At the ωB97M-V/SMD//B3LYP-D4 with no outer waters level, aqueous [Ru(C4H4O6)(H2O)3] (octahedral, singlet, ligand bound by 1 alcohol OH and 2 carboxyl O, protonated at alcohol O and coordinated alcohol O; ligand, in any protonation state: L-tartrate) shows a lowest Wiberg bond index (WBI) among the Ru–carboxyl O bonds of 0.35, a highest Ru–O(carboxyl) Wiberg bond order of 0.36, a Wiberg bond order from Ru to the ligand's alcohol OH of 0.29, a smallest Wiberg bond order among the Ru–OH2 bonds of 0.26 and a largest Ru–water Wiberg bond order of 0.28.